Compound	Symmetry	Functional	Remark	Volume [Å3/atom]
ZrTiV3Ir	R3m	r2SCAN+SOC	-	15.7
Ba₄Hf₂ZrTiS₁₂	#107	SevenNet-l3i5 (machine-learned potential)	-	24.8
Sn2Ge8SeS5Te4	Amm2	r²SCAN	-	24.8
ordered In₀.₅Ga₀.₅S	#8	PET-OMat-S+D3(BJ) (machine-learned potential)	doubtful: it relaxed to a cell whose proportions differ from the given one's by over 8%	21.9
Ni₆Au₂Sn₇Pb₅	#6	PBEsol	-	20.6
TaAlN₂	#156	r²SCAN	-	11.8
SrHfSb₂	#166	PET-OMat-S (machine-learned potential)	-	30.2
Sc8C2O	C2/m	SevenNet-0 (machine-learned potential)	-	17.9